Within RPBE+D3, SiGeO4 [P1] (P1 order with 50% unlike pairs) (remark: doubtful: it includes the strain energy of another functional's geometry) is found to have an energy relative to the P21 order of -22.50 meV/atom.
Within DFT (PBEsol), GeSiN₂O [Cc] (Cc chemical order, 43% hetero-pairs) is found to have an energy relative to the P21 order of 6.909 meV/atom.